α-quartz GeO2 (space group P3121, trigonal), Al–F complex (Al_Ge–F_O)
functional: HSE
net spin moment (charge +1): 1 μB
net spin moment (charge 0): 0 μB

ZnInGeAs3 (space group Cm, monoclinic), As-site vacancy, Wyckoff position 2a (0.51, 0, 0.23)
functional: HSE
remark: further charges may be stable
transition level above valence band (+1/0): 0.30 eV
transition level below conduction band (+1/0): 0.00 eV

magnesium zinc oxide MgZnO2 (space group Pmc21, orthorhombic), O-site vacancy, Wyckoff position 2a (0, 0.16, 0.62)
functional: DD-RSH-CAM
remark: further charges may be stable
transition level above valence band (+2/0): 3.74 eV
transition level below conduction band (+2/0): 2.00 eV

Cd2SeS (space group P3m1, trigonal), Se on the Cd site, Wyck. 1b, frac. coords. 1/3 2/3 0.48
functional: r2SCAN+rVV10 with HSE06 band edges
remark: further charges may be stable
transition level above valence band (+2/+1): 0.26 eV
transition level below conduction band (+2/+1): 1.48 eV
transition level above valence band (+1/0): 0.63 eV
transition level below conduction band (+1/0): 1.11 eV
transition level above valence band (0/-2): 1.51 eV
transition level below conduction band (0/-2): 0.22 eV